Calculated properties

## Y4Au3Zn [P4/mmm], -2% biaxial strain in the (001) plane
SCAN+rVV10 results
DOS within ~0.2 eV of E$_F$: 0.529 states/eV per atom

## Co$_2$U [#227]
optPBE-vdW results
DOS within ~0.2 eV of E$_F$: 1.423 states/eV per atom
spin polarization near E$_F$: 24.02 %
largest local spin magnetic moment μ$_{spin}$: 0.844 Bohr magnetons

## Sr2CoGe [R3m], +2% uniaxial strain along [0001]
PBEsol+SOC results
DOS within ~0.2 eV of E$_F$: 1.018 states/eV per atom
ΔE vs. the undeformed cell: 1.292 meV per atom
uniaxial stress σ (positive in tension): 0.701 GPa

## PtCoFe$_2$La$_2$B$_4$ [#21], ε_[001] = +1.5%, uniaxial
vdW-DF3-opt1 results
DOS within ~0.2 eV of E$_F$: 0.489 states/eV per atom

## Al$_3$Co$_2$W$_3$ [#189], (11$\bar{2}$0) biaxial strain, ε$_∥$ = +2.4%, ε$_⊥$ = 0
SOGGA results
DOS within ~0.2 eV of E$_F$: 0.718 states/eV per atom
ΔE vs. the undeformed cell: 23.91 meV per atom
direction-averaged in-plane stress σ$_{ip}$ (positive for tension): 10.88 GPa

## rhombohedral RuPtGe2Si2 [R-3m]
PBEsol results
DOS within ~0.2 eV of E$_F$: 0.430 states/eV per atom

## InCoTiHf [#99], ε_[110] = +1%, uniaxial
SOGGA results
DOS within ~0.2 eV of E$_F$: 1.229 states/eV per atom
average v$_F$: 2.022 10⁵ m/s
spin polarization near E$_F$: -6.82 %
largest local spin magnetic moment μ$_{spin}$: 0.185 Bohr magnetons

## Ru4Ni5 [I4/m], on the lattice of Fe4Ni5
PBEsol results
DOS within ~0.2 eV of E$_F$: 1.561 states/eV per atom